Calculated properties

We ran PBEsol on r²SCAN geometries on the (0001) stacking fault in TiSi2 (space group P6_222) (displacement vector 1/6[2-1-10]) (remark: the same calculation in r2SCAN missed its lab check) and found that its fault energy per unit area is 535 mJ/m². We ran r²SCAN+rVV10 on the band of the antisymmetric Si-C stretch of C bonded to four Si (mixed with the motion of the slab's own bonds; twist of SiH2 bonded to C and Si; one mode per cell) at the reacting site after the step Si2H6(g) → Si2H5* + H* (at the two atoms of one dimer (bare Si and bare C)) on clean Si(001)-2×1 (2.4 nm² cell) (remark: not checked against measurements; this method's intensities are noisy on Si and Ge, and weak ones by twofold or more; the product may have lower forms; less sure, as it couples to atoms that were held) and found that its per-cell infrared absorption intensity for light polarized normal to the surface is 0.0 km/mol. We ran RPBE on the jump of one solute Ir atom into a neighboring Ta vacancy in Ta (space group Im-3m) (2.86 Å jump with fractional vector 0.5, 0.5, 0.5) (remark: not checked against measurements) and found that its activation barrier for the jump is 1.35 eV. When the intrinsic stacking fault on (111) in GaSb (space group F-43m) (under 3% compressive strain along the plane's normal, counting the work against that constant stress, repeated every 48 Å) is calculated with r²SCAN (remark: not checked against measurements; a shift away from the gap comes only from the repetition), the calculated decrease in band gap is 0.091 eV, the valence band edge shift with respect to the perfect crystal is -0.006 eV and the conduction-band-edge shift with respect to the defect-free crystal, ΔE_CBM is -0.096 eV. We ran r²SCAN on interstitial Ta in monoclinic HfO2 (space group P21/c) (net spin 0 μB at charge +5 and 1 μB at charge +4) (remark: the same atoms are lower as another defect; an unsure charge correction; the host also self-traps holes; such values missed their lab check) and found that its PL FWHM (0 K, hole capture, initial charge +4) is 0.49 eV. When a neutral Al atom interacting with a neutral Ga atom in vacuum (most stable electronic state found, E = 0 for the dissociated atoms) is calculated with scalar-relativistic MP2 (remark: not checked against measurements), the potential energy of interaction with the atoms 0.2 Å apart is 7704.3 eV, the potential energy of interaction with the atoms 0.25 Å apart is 4856.4 eV, the potential energy of interaction with the atoms 0.3 Å apart is 3176.2 eV, the potential energy of interaction with the atoms 0.35 Å apart is 2150.3 eV, the potential energy of interaction with the atoms 0.4 Å apart is 1497.6 eV and the potential energy of interaction with the atoms 0.45 Å apart is 1075.0 eV. We ran rev-vdW-DF2 on atomic Si adsorbed on Si/Ti-terminated Ti5Si3(0001) (remark: the program warned about an electronic state) and found that its shortest adsorbate-to-substrate Si–Ti bond distance is 2.42 angstrom and its shortest bond from adsorbate Si to surface Si is 2.51 angstrom. When perovskite-phase SrTiO3 with Ce occupying 1 of the Ti sites in 8 formula units (stress-free, space group R3, pseudocubic axes a ≤ b ≤ c) is calculated with r²SCAN+rVV10 (remark: not checked against measurements), the a-axis length is 3.963 angstrom, the lattice parameter b is 3.963 angstrom, the unit cell parameter c is 3.963 angstrom, the unit-cell volume per formula unit (V/Z) is 62.25 Å^3, the ⟨B–X–B⟩ angle (B = octahedral cation, X = bridging anion) is 163.2 deg and the maximum absolute deviation of the lattice angles α, β, γ from 90° is 0.1 deg. When N at the Σ13 (31-40) symmetric tilt grain boundary about [0001] in hcp Ru (0.83 nm² per solute atom) is calculated with GGA-PBEsol (remark: only its sign in r2SCAN was checked against measurements), the Rice-Wang change in cleavage work per impurity atom (negative when embrittling), impurity at its minimum-energy site on either cleaved surface is -1.21 eV. When a Zn atom (bonded to 5 O at 1.96 to 2.44 Å) in InGaZnO4 in the amorphous state (melt-quench model no. 3, without defects) is calculated with r²SCAN with semicore states (remark: such values missed their lab check; a learned potential made the glass; the sign means little, as η is near 1), the C_Q(⁶⁷Zn) is -26.5 MHz. When Mo(C6H6)2 on the (321) surface of molybdenum is calculated with rev-vdW-DF2, the shortest bond from adsorbate Mo to surface Mo is 2.59 angstrom, the shortest adsorbate-to-substrate C–Mo bond distance is 2.16 angstrom, the longest molybdenum-carbon bond length in the adsorbate is 2.69 angstrom and the maximum C–C bond distance in the adsorbate is 1.52 angstrom. We ran r²SCAN+rVV10 on rock salt GaN with Hf on 18.8% of the cation sites and compensating vacancies on 6.25% of the cation sites (stress-free, one quasi-random Ga36Hf9N48 cell) (remark: not checked against measurements) and found that its cell length a is 4.307 angstrom. We ran r²SCAN+rVV10 on the H-decorated O dangling bond at an Al–O–Al site near the interface of monolayer MoS2 capped with amorphous Al2O3 (2.0 Å into the a-Al2O3 from interface 2) (remark: one site in one model; this method missed its lab check) and found that its equilibrium O-H bond length, charge state 0 is 0.964 angstrom, its harmonic O-H stretch wavenumber, charge state 0 is 3777 1/cm, its anharmonic oxygen-hydrogen stretching wavenumber, charge 0 is 3603 1/cm, its harmonic O-D stretch wavenumber at charge state 0 is 2750 1/cm and its anharmonic stretch wavenumber of the O-D bond, charge 0 is 2657 1/cm. We ran B2GP-PLYP-D3(BJ)//ωB97X-D3(BJ) on the polar dissociation of an isolated C2F5CH=CH2 molecule to CH2CHCF2CF2⁺ and F⁻ by electron impact (parent molecule: 3,3,4,4,4-pentafluoro-1-butene) (remark: not checked against measurements) and found that its 0 K thermochemical threshold energy is 10.25 eV. When wurtzite AlN with 8.33% Ga and 8.33% Gd on the cation sublattice (zero pressure, one Al40Ga4Gd4N48 SQS, single-domain state) is calculated with r²SCAN (remark: not checked against measurements), the elastic stiffness constant C11 is 348 GPa, the elastic stiffness constant C12 is 135 GPa, the elastic stiffness constant C13 is 110 GPa, the elastic stiffness constant C33 is 337 GPa and the elastic stiffness constant C44 is 100 GPa. We ran DD-RSH-CAM on a P-on-N substitution (PN) in beta-Si3N4 (space group P6_3/m) (Wyckoff letter h, multiplicity 6, 3-fold coordinated by Si, mean bond length 1.74 Å) (remark: this charge state isn't settled) and found that its shortest P–N bond length, q = +4 is 1.91 angstrom, its off-center displacement of P (charge state +4) is 1.61 angstrom, its shortest P–N bond length, q = +3 is 1.93 angstrom, its off-center displacement of P (charge state +3) is 1.41 angstrom, its shortest P–Si bond length, q = +2 is 2.22 angstrom and its off-center displacement of P (charge state +2) is 1.10 angstrom. When the reaction O-H* + Zr(NMe2)4 → O-Zr(NMe2)3* + HNMe2 (Zr(NMe2)4 = tetrakis(dimethylamido)zirconium) at a full inhibitor layer of acetic acid (bound by AcOH + OH* → C2H3O2* + H2O; 4.5 per nm²), less one molecule per cell, on hydroxylated m-ZrO2(-111) surface (4.5 bridging OH/nm²) (1.33 nm² supercell, gas pressure 10 Pa) is calculated with transition-state theory on optB88-vdW//r²SCAN+rVV10 (remark: not checked against measurements; an unconfirmed saddle; with estimated vibrations), the Arrhenius activation energy referenced to the adsorbed state at 250 °C is 0.03 eV, the base-10 logarithm of the unimolecular rate constant from the adsorbed state in s⁻¹ at 250 °C is 12.8, the log10 k_r (reverse reaction, k_r in s⁻¹) at 250 °C is 12.4 and the base-10 logarithm of the reactive sticking coefficient, 250 °C is 0.0. We ran r²SCAN-D4//ωB97X-D3(BJ) on the gas-phase reaction between SiHCl3 and SiCl3 yielding SiHCl2 and SiCl4 by abstraction (remark: the same calculation in ωB97M-V missed its lab check on activation energies) and found that its activation enthalpy at 298 K relative to the separated reactants on the doublet surface is 55.3 kJ mol⁻¹. When the etch step (*O)3Si(CH3) + HF(g) + H2O(g) → (*O)3SiF + CH4(g) + H2O(g) (HF replacing CH3, with H2O as the proton's relay) on amorphous SiO2 with 4.1 Si-CH3 per nm² (Si site with initial d(Si–O) = 1.62, 1.64, 1.67 Å and d(Si–C) = 1.85 Å, 1.45 nm² supercell) is calculated with r²SCAN+rVV10 (remark: this method missed its lab check on barriers; a lower path may exist; may include the release of crowding strain; one patch of a glass that a learned potential made; one site of one small amorphous model), the activation energy from the adsorbed state is 2.20 eV, the transition-state energy vs. reactants at infinite separation is 1.18 eV and the E_TS − E_products(ads) is 3.29 eV. We ran B2GP-PLYP-D3(BJ)//ωB97X-D3(BJ) on the gas-phase dissociation TaCl4(NHMe) → TaCl3(NHMe) + Cl (remark: not checked against measurements) and found that its energy required to break the bond at T = 0 K is 3.96 eV. We ran transition-state theory on r²SCAN+rVV10 on bis(acetylacetonato)dioxomolybdenum adsorbed on a-TiO2 slab with 4.1 surface OH per nm² (1.46 nm² supercell, gas pressure 10 Pa) (remark: not checked against measurements; a lower, reacted state exists; one patch of a glass that a learned potential made) and found that its common logarithm of the fraction of sites occupied by the intact molecule at equilibrium at 250 °C, disregarding reactions is -0.4. When Li4Sr3Sb4 (space group Immm) (r2SCAN-optimized geometry with lattice parameters a < b < c) is calculated with HSE06 + Boltzmann transport with a constant mean free path (remark: not checked against measurements; without dispersion, so weakly bound layers or chains may lie too far apart; its Fermi surface is small, so slight doping could change this greatly), the transverse orbital magnetoresistance Δρ/ρ at Bλ = 100 T nm (averaged over three axes) is 3.4 %, the transverse orbital magnetoresistance Δρ/ρ at Bλ = 1000 T nm (averaged over three axes) is 180 %, the ordinary (orbital) longitudinal magnetoresistance averaged over three axes at a field–mean-free-path product of 100 T nm is 0.42 % and the ordinary (orbital) longitudinal magnetoresistance averaged over three axes at a field–mean-free-path product of 1000 T nm is 2.5 %. When CHOH(a) → CH(a) + OH(a), Al3Sc(111), Al/Sc termination is calculated with RPBE//rev-vdW-DF2 (remark: not checked against measurements), the reaction energy with each species adsorbed separately is -1.16 eV. We ran GGA-PBEsol on the Σ3 (55-7)/(-1-13)[1-10] asymmetric tilt grain boundary in rock-salt MgO (remark: not checked against measurements) and found that its GBE (grain boundary energy) is 2.345 J/m^2.